compound & space group & system & functional & remark & result \\
\hline
NiAs-type CuSn & - & In-for-Sn substitution (In$_{Sn}$), 12.5% In & DFT (LDA) & - & density of states within about 0.4 eV of the Fermi level 0.348 states/eV per atom \\
OPrSbZn & P4/nmm & (1 0 1) facet, 3.7 Å film & DFT-HSE06 & doubtful & calculated band gap 1.10 eV \\